At the DFT (r2SCAN) level, the (Sr(La)–H(i)) defect complex in rhombohedral lanthanum aluminate (in its lowest form at each charge) (remark: rough, as the host's stress is far from linear; the pair may not be bound; depends on the cell's size; not checked against measurements) shows a pressure coefficient of the transition level's height above the valence band (0/-2) of 11 meV/GPa and a pressure coefficient of the transition level's depth below the conduction band (0/-2) of -17 meV/GPa.
At the hybrid DFT (HSE06) level, Ga on Si's site next to interstitial K in alpha-quartz SiO2 in P3221 (in its lowest form at each charge) (remark: depends on the cell's size; not checked against measurements) shows a pressure coefficient of the transition level's height above the valence band (+1/0) of 37 meV/GPa and a pressure coefficient of the transition level's depth below the conduction band (+1/0) of 68 meV/GPa.